amorphous In-Zn-O with In:Zn = 1:3, Zn atom (bonded to 4 O; 2.63 Å from the defect) at interstitial H (charge +1; as a hydroxyl; nearest metals Zn at 2.3 Å, Zn at 2.4 Å, Zn at 2.4 Å, Zn at 2.6 Å and Zn at 2.6 Å); LAK on r2SCAN geometries (remark: such values missed their lab check; a learned potential made the glass); ⁶⁷Zn NQCC (C_Q): 10.9 MHz
low-density a-InGaZnO<sub>4</sub> (ρ = 5.53 g/cm³), Zn atom (bonded to 5 O at 1.93 to 2.26 Å), no defects, quench #5; LAK on r2SCAN geometries (remark: such values missed their lab check; a learned potential made the glass); ⁶⁷Zn NQCC (C_Q): 25.2 MHz
amorphous In-Ga-Zn oxide (In:Ga:Zn = 1:3:6), Zn atom (bonded to 5 O; 3.98 Å from the defect) at interstitial H (charge -1; as a hydroxyl; nearest metals Zn at 2.4 Å, Zn at 2.5 Å, Ga at 2.8 Å, Ga at 2.9 Å and Zn at 2.9 Å); r²SCAN (remark: such values missed their lab check; a learned potential made the glass; it may ionize in a larger cell; metals trap two of the electrons, and in HSE06 such forms are almost never as stable as charge +1); ⁶⁷Zn NQCC (C_Q): -10.4 MHz; quadrupolar asymmetry parameter η<sub>Q</sub>: 0.83
amorphous In-Zn oxide (In:Zn = 2:1), Zn atom (bonded to 4 O; 3.42 Å from the defect) at an O vacancy (charge 0; the missing O was bonded to 3 In; nearest metals In at 1.4 Å, In at 2.1 Å, In at 2.4 Å, In at 3.3 Å and In at 3.3 Å); HSE06 on r2SCAN geometries (remark: such values missed their lab check; a learned potential made the glass); ⁶⁷Zn NQCC (C_Q): 26.0 MHz
amorphous In-Ga-Zn-O (In:Ga:Zn = 4:2:3), Zn atom (bonded to 4 O; to 5 O without the defect; 3.87 Å from the defect) at interstitial H (charge -1; as a hydroxyl; nearest metals Zn at 2.7 Å, Ga at 2.7 Å, Zn at 2.7 Å, In at 2.8 Å and In at 3.0 Å); LAK on r2SCAN geometries (remark: such values missed their lab check; a learned potential made the glass; metals trap two of the electrons, and in HSE06 such forms are almost never as stable as charge +1; includes a lasting rearrangement of the glass); ⁶⁷Zn NQCC (C_Q): 16.1 MHz
amorphous In-Ga-Zn-O (In:Ga:Zn = 1:3:2), Zn atom (bonded to 4 O at 1.92 to 2.13 Å), no defects, quench #5; r²SCAN (remark: such values missed their lab check; a learned potential made the glass); ⁶⁷Zn NQCC (C_Q): 22.0 MHz; quadrupolar asymmetry parameter η<sub>Q</sub>: 0.26
amorphous In-Ga-Zn-O (In:Ga:Zn = 2:1:1), Zn atom (bonded to 4 O at 1.87 to 2.30 Å), no defects, quench #6; LAK on r2SCAN geometries (remark: such values missed their lab check; a learned potential made the glass; the sign means little, as η is near 1); ⁶⁷Zn NQCC (C_Q): -38.1 MHz
amorphous In-Zn-O with In:Zn = 1:5, Zn atom (with a share of the trapped electrons; neighbours O at 1.91, 2.02 and 2.07 Å; nearest metal Zn at 2.58 Å; 1.79 Å from the defect) at an O vacancy (charge 0; the missing O was bonded to 1 In and 3 Zn; nearest metals Zn at 1.7 Å, Zn at 1.8 Å, Zn at 2.1 Å, In at 2.2 Å and Zn at 2.9 Å); LAK on r2SCAN geometries (remark: such values missed their lab check; a learned potential made the glass; it may ionize in a larger cell); ⁶⁷Zn NQCC (C_Q): -16.9 MHz; quadrupolar asymmetry parameter η<sub>Q</sub>: 0.60
amorphous Ga-Zn-O with Ga:Zn = 2:1, Zn atom (bonded to 5 O; 2.88 Å from the defect) at an O vacancy holding one H (charge -1; as H on metal; the missing O was bonded to 2 Ga and 1 Zn; nearest metals Ga at 1.3 Å, Ga at 2.0 Å, Zn at 2.1 Å, Ga at 3.1 Å and Ga at 3.3 Å); r²SCAN (remark: such values missed their lab check; a learned potential made the glass; metals trap two of the electrons, and in HSE06 such forms are almost never as stable as charge +1); ⁶⁷Zn NQCC (C_Q): -15.2 MHz; quadrupolar asymmetry parameter η<sub>Q</sub>: 0.74
amorphous In-Ga-Zn-O (In:Ga:Zn = 1:1:2), Zn atom (bonded to 4 O; 3.14 Å from the defect) at interstitial H (charge +1; as a hydroxyl; nearest metals Ga at 2.4 Å, Ga at 2.6 Å, In at 2.8 Å, Zn at 3.1 Å and In at 3.3 Å); HSE06 on r2SCAN geometries (remark: such values missed their lab check; a learned potential made the glass); ⁶⁷Zn NQCC (C_Q): -25.9 MHz
amorphous In-Ga-Zn oxide (In:Ga:Zn = 4:1:1), Zn atom (bonded to 4 O at 1.89 to 2.08 Å), defect-free, quenched sample 3; LAK on r2SCAN geometries (remark: such values missed their lab check; a learned potential made the glass); ⁶⁷Zn NQCC (C_Q): 34.7 MHz
amorphous In-Ga-Zn oxide (In:Ga:Zn = 5:1:3), Zn atom (neighbours O at 1.82, 1.84 and 1.99 Å; nearest metal Ga at 2.78 Å; 2.66 Å from the defect) at an O vacancy (charge +2; the missing O was bonded to 1 Ga and 2 Zn; nearest metals Zn at 2.4 Å, Ga at 2.5 Å, Zn at 2.7 Å, Zn at 3.0 Å and Zn at 3.4 Å); r²SCAN (remark: such values missed their lab check; a learned potential made the glass; includes a lasting rearrangement of the glass); ⁶⁷Zn NQCC (C_Q): 49.3 MHz; quadrupolar asymmetry parameter η<sub>Q</sub>: 0.82
amorphous In-Ga-Zn-O (In:Ga:Zn = 2:1:3), Zn atom (bonded to 4 O; 2.10 Å from the defect) at an O vacancy (charge +2; the missing O was bonded to 1 In, 1 Ga and 2 Zn; nearest metals Zn at 2.1 Å, Zn at 2.1 Å, In at 2.4 Å, Ga at 2.6 Å and In at 3.0 Å); r²SCAN (remark: such values missed their lab check; a learned potential made the glass); ⁶⁷Zn NQCC (C_Q): 21.1 MHz; quadrupolar asymmetry parameter η<sub>Q</sub>: 0.80
amorphous Ga-Zn-O with Ga:Zn = 1:1, Zn atom (bonded to 4 O; 3.19 Å from the defect) at interstitial H (charge +1; as a hydroxyl; nearest metals Zn at 2.4 Å, Zn at 2.4 Å, Zn at 2.5 Å, Ga at 2.6 Å and Ga at 2.7 Å); LAK on r2SCAN geometries (remark: such values missed their lab check; a learned potential made the glass; includes a lasting rearrangement of the glass); ⁶⁷Zn NQCC (C_Q): 25.8 MHz
amorphous In-Ga-Zn oxide (In:Ga:Zn = 2:2:1), Zn atom (bonded to 4 O; 3.65 Å from the defect) at interstitial H (charge +1; as a hydroxyl; nearest metals In at 2.5 Å, In at 2.7 Å, In at 2.7 Å, In at 2.7 Å and Zn at 2.7 Å); HSE06 on r2SCAN geometries (remark: such values missed their lab check; a learned potential made the glass; includes a lasting rearrangement of the glass); ⁶⁷Zn NQCC (C_Q): 16.2 MHz
amorphous In-Ga-Zn-O (In:Ga:Zn = 5:1:6), Zn atom (bonded to 4 O at 1.94 to 2.00 Å), no defects, quench #1; r²SCAN (remark: such values missed their lab check; a learned potential made the glass; the sign means little, as η is near 1); ⁶⁷Zn NQCC (C_Q): -17.4 MHz; quadrupolar asymmetry parameter η<sub>Q</sub>: 0.91
amorphous In-Ga-Zn oxide (In:Ga:Zn = 1:2:1), Zn atom (bonded to 5 O; 3.29 Å from the defect) at an O vacancy holding two H (charge 0; as two H on metals; the missing O was bonded to 1 In, 2 Ga and 1 Zn; nearest metals Ga at 1.8 Å, Ga at 2.1 Å, In at 2.1 Å, Zn at 2.6 Å and Zn at 3.6 Å); LAK on r2SCAN geometries (remark: such values missed their lab check; a learned potential made the glass); ⁶⁷Zn NQCC (C_Q): -18.0 MHz
amorphous In-Ga-Zn-O (In:Ga:Zn = 1:1:4), Zn atom (bonded to 4 O; 1.82 Å from the defect) at an O vacancy (charge +2; the missing O was bonded to 1 Ga and 3 Zn; nearest metals Zn at 1.8 Å, Zn at 2.3 Å, Zn at 2.3 Å, Ga at 2.3 Å and Ga at 3.2 Å); LAK on r2SCAN geometries (remark: such values missed their lab check; a learned potential made the glass; includes a lasting rearrangement of the glass); ⁶⁷Zn NQCC (C_Q): -15.3 MHz
amorphous In-Zn-O with In:Zn = 1:1, Zn atom (bonded to 4 O; 3.87 Å from the defect) at an O vacancy (charge +2; the missing O was bonded to 1 In and 3 Zn; nearest metals Zn at 2.0 Å, Zn at 2.2 Å, Zn at 2.5 Å, In at 2.6 Å and Zn at 3.4 Å); HSE06 on r2SCAN geometries (remark: such values missed their lab check; a learned potential made the glass); ⁶⁷Zn NQCC (C_Q): 11.5 MHz
amorphous In-Zn oxide (In:Zn = 1:2), Zn atom (bonded to 4 O; 3.13 Å from the defect) at interstitial H (charge -1; as a hydroxyl; nearest metals Zn at 2.3 Å, Zn at 2.6 Å, Zn at 2.6 Å, Zn at 2.6 Å and Zn at 2.7 Å); LAK on r2SCAN geometries (remark: such values missed their lab check; a learned potential made the glass; it may ionize in a larger cell; metals trap two of the electrons, and in HSE06 such forms are almost never as stable as charge +1); ⁶⁷Zn NQCC (C_Q): 27.8 MHz
amorphous In-Ga-Zn oxide (In:Ga:Zn = 2:1:2), Zn atom (bonded to 5 O; to 4 O without the defect; 3.27 Å from the defect) at an O vacancy holding one H (charge -1; as H on metal; the missing O was bonded to 1 In, 1 Ga and 2 Zn; nearest metals Ga at 1.5 Å, In at 1.9 Å, Zn at 2.2 Å, In at 3.0 Å and In at 3.6 Å); LAK on r2SCAN geometries (remark: such values missed their lab check; a learned potential made the glass; metals trap two of the electrons, and in HSE06 such forms are almost never as stable as charge +1; the sign means little, as η is near 1); ⁶⁷Zn NQCC (C_Q): 18.9 MHz